Calculated properties

Calculations on KRbSeZn (No. 216) with AM05 yield a lowest Γ-point phonon frequency excluding acoustic modes (imaginary reported as negative) of 37.49 cm^-1.

Calculations on Hf$_{3}$P$_{2}$Sc (No. 115) with rSCAN yield a mean density of states in a window of roughly ±0.2 eV centred on E$_{F}$ of 0.657 states/eV per atom.